DFT results

* monoclinic Bi2Pt (C2/m, No. 12): DFT (PBEsol) B0 69 GPa